Crystal & Space group & Functional & Tuned share of exact exchange at short range [%] & Spread of the Wannier function that it's tuned on [Å²] \\
\hline
cubic rubidium hexafluorophosphate (RbPF$_6$) & Pa$\bar{3}$ & an optimally tuned hybrid (PBE-based) & 53.6 & 3.18 \\
chalcopyrite lithium gallium telluride & - & an optimally tuned hybrid (PBE-based) & 35.0 & 2.89 \\
rhombohedral YPaO$_4$ & R$\bar{3}$m & an optimally tuned hybrid (PBE-based) & 23.9 & 1.45 \\
K3Ca2Y3Se8 & Pm & an optimally tuned hybrid (PBE-based) & 43.1 & 2.40 \\
trigonal Cs$_2$GaH$_3$ & P$\bar{3}$m1 & an optimally tuned hybrid (PBE-based) & 34.2 & 5.04 \\
cubic Cs$_2$NaScI$_6$ & Fm$\bar{3}$m & an optimally tuned hybrid (PBE-based) & 47.8 & 2.51 \\
trigonal KLiSb$_2$O$_6$ & P$\bar{3}$1m & an optimally tuned hybrid (PBE-based) & 26.7 & 0.88 \\
rhombohedral RbBiHf$_2$O$_6$ & R3 & an optimally tuned hybrid (PBE-based) & 24.3 & 1.42 \\
defect chalcopyrite cadmium thioaluminate & I$\bar{4}$ & an optimally tuned hybrid (PBE-based) & 34.4 & 2.01 \\
tetragonal MgGa$_2$Te$_4$ & I$\bar{4}$ & an optimally tuned hybrid (PBE-based) & 32.8 & 3.07 \\
tetragonal bismuth zinc titanate (Bi$_2$ZnTiO$_6$) & P4mm & an optimally tuned hybrid (PBE-based) & 16.5 & 1.99 \\
rhombohedral SrCa(CO$_3$)$_2$ & R$\bar{3}$ & an optimally tuned hybrid (PBE-based) & 44.0 & 2.79 \\
orthorhombic CsLaHgS$_3$ & Cmcm & an optimally tuned hybrid (PBE-based) & 29.8 & 2.49 \\
NaLaS2 & P-3m1 & an optimally tuned hybrid (PBE-based) & 34.2 & 2.42 \\
cubic double perovskite barium zinc tungstate & - & an optimally tuned hybrid (PBE-based) & 21.3 & 1.53 \\
tetragonal zinc indium selenide (ZnIn$_2$Se$_4$) & I$\bar{4}$ & an optimally tuned hybrid (PBE-based) & 31.1 & 2.61 \\
orthorhombic CsBiOF$_2$ & Pnma & an optimally tuned hybrid (PBE-based) & 19.8 & 1.79 \\
CsNbMoO6 & Ima2 & an optimally tuned hybrid (PBE-based) & 20.1 & 1.27 \\